Calculations on a neutral Ag vacancy (site 2 of 4) in Sr3MgAg8 (Cm) (36-atom cell) with DFT-r2SCAN yield a density of states within about 0.4 eV of the Fermi level of 0.467 states/eV per atom.

Calculations on Co_Fe (site 1 of 4) in Fe₇Ni₆Pt (P4/mmm) (14.3% Co) with DFT-PBEsol yield a density of states within about 0.4 eV of the Fermi level of 0.860 states/eV per atom, a spin polarisation near the Fermi level of -42.12 %, a net spin moment of the cell of 21.62 μB and a largest spin moment on one atom of 2.643 μB.

With r2SCAN-L, we obtain for TaMoS3Se (P3m1) a density of states within about 0.4 eV of the Fermi level of 0.356 states/eV per atom.

Calculations on Se₃SiY₄ (I4/mmm) with DFT (LDA) yield a density of states within about 0.4 eV of the Fermi level of 0.348 states/eV per atom.